PBEsol gives Ni2Co3RuSi4 (No. 10) a density of states within about 0.4 eV of the Fermi level of 0.670 states/eV per atom.